Simulation summary

1. Ir5Al6 (Immm), (001) surface, 6.3 Å film: r2SCAN+rVV10 surface energy 2.19 J/m2